First-principles data

At the transition-state theory on ωB97M-V//r2SCAN+rVV10 (no better than guessing on published processes) level, the initial uptake of BCl3 with no inhibitor on Si(100)-(2×1) with H-Si-Si-H dimers versus OH-terminated amorphous SiO2 (4.1 groups/nm²) (precursor gas at 10 Pa) (remark: r2SCAN+rVV10 missed its lab check on sticking probabilities; first steps on ideal surfaces, not a film's selectivity; one patch of a glass that a learned potential made; the limits are for a further step that takes 1 s or no time; the slab has a lower form; this approach missed its lab check on selectivity) shows a lower bound of the common logarithm of the H-terminated Si to SiO2 uptake-rate ratio at T = 400 °C of -16.1, a lower bound of the common logarithm of the H-terminated Si to SiO2 uptake-rate ratio at T = 500 °C of -14.1, a lower bound of the common logarithm of the H-terminated Si to SiO2 uptake-rate ratio at T = 600 °C of -13.6, an upper bound on log10 of the ratio of the uptake rate on H-terminated Si to that on SiO2 at 400 °C of -6.1, an upper bound on log10 of the ratio of the uptake rate on H-terminated Si to that on SiO2 at 500 °C of -5.3 and an upper bound on log10 of the ratio of the uptake rate on H-terminated Si to that on SiO2 at 600 °C of -4.6.